According to r²SCAN, monoclinic ordered YTe0.25Se0.5S0.25 [P2/m, no. 10] has a density of states at the Fermi level of 0.34 per eV per atom.
According to r²SCAN, tetragonal YAu8 [I4/mmm, no. 139] has a density of states at the Fermi level of 0.34 per eV per atom.
According to r²SCAN, Zr2Ti3Co2 [C2/m] has a density of states at the Fermi level of 1.01 per eV per atom.
At the r²SCAN level, tetragonal Sr2MgAg4In3 [P-4m2, no. 115] shows a density of states at the Fermi level of 0.53 per eV per atom.